Calculations on one W atom on free-standing monolayer h-BN with a six-atom hole (one ring) (where it lands) with r²SCAN+rVV10 (remark: this method missed its lab check) yield a vertical distance from the sheet midplane of 0.00 Å.
With HSE06 on r²SCAN+rVV10 geometries, we obtain for an isolated slab with 8 metal-atom layers built from bulk P42/nmc HfO2 in the (112) orientation (indices based on a 3.6 × 3.6 × 5.2 Å unit cell, +1.5% in-plane biaxial strain, no adsorbates) (remark: not checked against measurements; it may have no barrier to the lower form; only metastable; the k-mesh can miss a band edge) an ionization energy of the surface with the higher vacuum level of 7.07 eV, an ionization energy of the surface with the lower vacuum level of 6.24 eV, an electron affinity of the surface with the higher vacuum level of 2.27 eV, an E_vac − E_CBM on the side where the vacuum level is lower of 1.43 eV and a calculated energy band gap (counting any surface states) of 4.80 eV.
Calculations on gaseous MoCpCl⁻ (doublet, anion of: chloro(cyclopentadienyl)molybdenum) with ωB97X-D3(BJ) yield a q_Hirshfeld(Mo) of 0.07 e, a sum of Hirshfeld atomic charges over the C5H5 ligand of -0.64 e, a q_Hirshfeld(Cl) of -0.42 e, a Hirshfeld ρs(Mo) of 0.86, a Hirshfeld spin population ρs(Cp) of 0.14 and a Hirshfeld ρs(Cl) of 0.00.
With r2SCAN, we obtain for a Ga atom (bonded to 4 O; 3.65 Å from the defect) at an O vacancy holding one H (charge -1; as H on metal; the missing O was bonded to 1 In and 2 Ga; nearest metals Ga at 1.6 Å, In at 2.1 Å, Ga at 2.5 Å, Zn at 3.4 Å and In at 3.5 Å) in amorphous InGaZnO4 of low density (5.53 g/cm³) (remark: such values missed their lab check; a learned potential made the glass; metals trap two of the electrons, and in HSE06 such forms are almost never as stable as charge +1; includes a lasting rearrangement of the glass) a C_Q(⁷¹Ga) of 18.2 MHz and a quadrupolar asymmetry of 0.59.
Calculations on Si at the bcc Mo Σ9 (114)[1-10] symmetric tilt GB (on a Mo site at a distance of 3.6 Å from the grain boundary plane, 1 solute atom per 0.84 nm² of boundary) with r2SCAN (remark: this method missed its lab check) yield a ΔE_seg (bulk Mo substitutional reference, negative = exothermic segregation) of -0.05 eV.
Calculations on MeOH adsorbed on bare Si0.5Ge0.5(100), with buckled dimers (p(2×2)) (adsorbed as the whole molecule, 0.82 per square nanometre) with r²SCAN+rVV10 (remark: one random arrangement of the alloy) yield a minimum O-Si distance between adsorbate O and surface Si of 1.92 Å, a largest change in C-O bond length on adsorption of 0.047 Å, a largest change in O-H bond length on adsorption of 0.016 Å and a largest change in C-H bond length on adsorption of -0.008 Å.
With HSE06 at r²SCAN's lattice, we obtain for the C_{Si}–Bi_{Si} complex in silicon (Si) (charge 0, C3v symmetry, local vibrational mode: the only one, 2-fold degenerate) a harmonic vibrational frequency (64-site supercell, single k-point) of 710 1/cm.
Calculations on gaseous ScI2 (name: scandium diiodide) with PBE0-D3(BJ)//ωB97X-D3(BJ) (remark: not checked against measurements; not a one-electron transition, so may not be a spectrum's first strong band; probably a little low, as the bonds to iodine come out too short) yield an EA_vert of 1.61 eV and a vertical photodetachment energy of the anion of 1.62 eV.
With ωB97M-V//r²SCAN+rVV10, we obtain for the reaction PhSH → SPh* + H* (by S-H scission, opening one of the surface's Si-N bonds; PhSH = benzenethiol) on amorphous Si3N4 with 4.3 NH2 and 4.3 NH per nm² (1.16 nm² cell) (remark: r2SCAN+rVV10 missed its lab check on barriers; a lower path may exist; its edge-sharing tetrahedra may be unusually reactive; one patch of a glass that a learned potential made; the slab has a lower form) an activation barrier from the adsorbed state of 0.76 eV and an apparent activation energy relative to the separated reactants of -0.09 eV.
With r²SCAN-D4//ωB97X-D3(BJ), we obtain for the gas-phase dissociation Si(NH2)(NMe2)2 → Si(NH2)(NMe2) + NMe2 (remark: not checked against measurements) a D_0 of 1.88 eV.
Calculations on the product complex of the gas-phase reaction CoCp2 + Si(OH)(NH2)3 → Co(OSi(NH2)3)Cp + CpH (doublet; second reactant: a molecular model of a silanol on nitride; surface modeled: silicon nitride) with PW6B95-D3(BJ)//ωB97X-D3(BJ) (remark: not checked against measurements) yield a H − H(separated reactants) at 298 K of 36.3 kJ/mol.
With harmonic transition-state theory on RPBE//rev-vdW-DF2, we obtain for the reaction WO(C2H4)Cl3* → WOCl3* + C2H4* on W(110) (remark: a bond is so stretched that an adsorbate may be little more than its pieces; the barrier may be far too high, as the path may not begin at the reactant's lowest pose; only an estimate, as no saddle converged) a log10(k1/s⁻¹), forward step, T = 200 °C of 6.7, a log10(k1/s⁻¹), forward step, T = 300 °C of 8.2 and a log10(k1/s⁻¹), forward step, T = 400 °C of 9.3.
With HSE06 on r²SCAN geometries, we obtain for an In atom (bonded to 5 O; 3.16 Å from the defect) at interstitial H (charge -1; as a hydroxyl; nearest metals Ga at 2.3 Å, Zn at 2.5 Å, Ga at 2.6 Å, In at 2.8 Å and In at 2.8 Å) in amorphous In-Ga-Zn oxide (In:Ga:Zn = 3:2:1) (remark: such values missed their lab check, which had only other elements; a learned potential made the glass; metals trap two of the electrons, and in HSE06 such forms are almost never as stable as charge +1; includes a lasting rearrangement of the glass) a ¹¹⁵In quadrupolar coupling constant C_Q of -108 MHz.
Calculations on the gas-phase reaction SnEt4 → SnHEt3 + C2H4 with transition-state theory on r²SCAN-D4//PBE0-D3(BJ) (remark: not checked against measurements) yield a common logarithm of the unimolecular rate coefficient in the high-pressure limit (s⁻¹), 200 °C of -19.1, a common logarithm of the unimolecular rate coefficient in the high-pressure limit (s⁻¹), 300 °C of -13.3 and a common logarithm of the unimolecular rate coefficient in the high-pressure limit (s⁻¹), 400 °C of -9.2.
With HSE06 on r²SCAN+rVV10 geometries, we obtain for zincblende AlN with 66.7% Sc cation substitution (no applied stress, one SQS realization with cell contents Sc32Al16N48) (remark: this method missed its lab check) a calculated energy band gap (counting any defect levels) of 3.64 eV.
With r²SCAN on r²SCAN+rVV10 geometries, we obtain for an O atom (bonded to C, and to Al of the surface) of intact adsorbed EtCOOH on clean (0001)-oriented α-Al2O3 surface (coverage 0.73 × 10¹⁴ cm⁻²) (remark: at best metastable, as a reacted form is lower; less sure, as electrons probably drifted into a level that the hole pulls down) a final-state Bader charge of O, including the core-hole charge of -0.75 e and an extra electrons in the adsorbate's Bader volumes with the core hole relative to the ground state (overestimate of charge transfer) of 0.13.
Calculations on a free pair of neutral zinc and niobium atoms (lowest-lying state found, taken as positive with the positive pole at Nb) with scalar-relativistic r²SCAN yield a dipole moment function μ(R) at R = 0.3 Å of -0.33 D, a dipole moment function μ(R) at R = 0.35 Å of -0.88 D, a dipole moment function μ(R) at R = 0.4 Å of -0.20 D, a dipole moment function μ(R) at R = 0.45 Å of 4.34 D, a dipole moment function μ(R) at R = 0.5 Å of 3.58 D and a dipole moment function μ(R) at R = 0.6 Å of 3.87 D.
With B2GP-PLYP-D3(BJ)//ωB97X-D3(BJ), we obtain for the gas-phase dissociative ionization e⁻ + 1,4-C6H4F2 → C6H4F (SMILES Fc1cc[c]cc1) + F⁺ + 2 e⁻ (parent molecule: 1,4-difluorobenzene) (remark: this method's mean absolute error is over its lab check's limit) a thermochemical threshold Eth(0 K) of 22.76 eV.
With r²SCAN+rVV10 with PBEsol's Born charges and ε∞, we obtain for RP-structured Sr5Ti4O13 ((001) film at 0% biaxial strain, space group Ccce, the ideal Ruddlesden-Popper cell's axes a ≤ b, single domain at 0 K and fixed strain) (remark: this method missed its lab check; functionals disagree on whether it's polar) a relative permittivity normal to the film between −1 and +1 MV/cm of 48.2, an out-of-plane polarization change ΔP⊥ under an applied field of 1 MV/cm of 4.18 μC cm⁻² and an energy stored per unit volume at a through-thickness field of 1 MV/cm of 2.09 J/cm³.
With ωB97M-V/SMD//B3LYP-D4 with no outer waters, we obtain for the complexation equilibrium [BiCl(H2O)7]²⁺ + Cl⁻ ⇌ [BiCl2(H2O)6]⁺ + H2O in water (remark: this method missed its lab check; the method's mean absolute error on like measurements is 8.1 log units) a binding constant expressed as log10 K at 25 °C of 8.8 and a ΔG°_rxn(25 °C) of -50.4 kJ/mol.
With r2SCAN, we obtain for bismuth on a phosphorus site at an antiphase domain boundary lying on (110) in indium phosphide (InP) (#216) (after shear displacement parallel to the boundary plane, starting from the ideal structure, defect charge q = 0) a Bader charge on Bi at the site closest to the fault plane of -0.16 e, a nearest-neighbour distance of Bi at the site closest to the fault plane of 2.601 Å, a QTAIM charge of Bi at a site remote from the fault of -0.53 e, a nearest-neighbor distance of Bi far from the fault of 2.799 Å and a relaxation volume Ω_rel in the bulk-like region distant from the fault of 19.8 Å^3.
Calculations on Pt_{Ga} in monoclinic gallium(III) oxide (energetically preferred configuration in each charge state) with HSE06 (remark: the supercell may bias an open shell's anisotropy; not checked against measurements) yield a formation energy sensitivity to equibiaxial tensile strain in the (001) plane for the defect with charge 0, ∂E_form/∂ε of -108 meV/% and a formation energy change per unit tensile strain under [100] uniaxial stress, defect charge 0 of 1 meV/%.
Calculations on polar orthorhombic (Pca21) ZrO2 with Si on 6.25% of the cation sites (Zr30Si2O64 SQS (one configuration), (001) film, in-plane strain -2% biaxial, single domain, long axis labelled 1, polarization axis labelled 3 with its sense taken from the fluorite parent) with PBEsol (remark: not checked against measurements; functionals disagree widely) yield a d33,eff of a clamped film along the film normal of -3.91 pm/V.
With r²SCAN-D4/SMD//B3LYP-D4, we obtain for the aqueous cleavage of the Si-Si bond of SiH2(SiH3)-SiH3 (a cluster model of silicon) by HCl (3 further explicit waters, etchant at 1 mol/L, its parts already together, direct path with no adduct) (remark: this method missed its lab check; the change with temperature is unreliable) a log10 of the reaction rate per bond in 1/s from the Eyring equation at 80 °C with the preassociated etchant complex at 1 M of -7.8.